a-SiO2 with 1.4 free OH/nm², reaction Si* + 2 Al(C2H5)3(g) → [2 Al in Si's place, with 2 C2H5 adsorbed]* + Si(C2H5)4(g) at a top Si atom (originally bonded to 4 O), 1.45 nm² cell / r²SCAN+rVV10 (remark: not checked against measurements; a state may be metastable; another Si also takes a fifth neighbour, which the equation doesn't show; one patch of a glass that a learned potential made; the site is in a strained three-membered ring; the surface is metastable, as it has a lower form) / conversion-step reaction energy (negative = exothermic): -5.49 eV